First-principles data

## trigonal NbReSi [P31m], point defect Ge(Si) (6-fold site), 1 out of 9
PET-OMAD-S (machine-learned potential) results
substitution energy: 1.19 eV

## SnSi5C6 [Cm], P substituting for C (site 4 of 6), 1 in 12
PET-OMat-S+D3(BJ) (machine-learned potential) results
substitution energy: 1.47 eV